Computed values

tetragonal TiBe12 / AM05 / volume 8.5 Å³/atom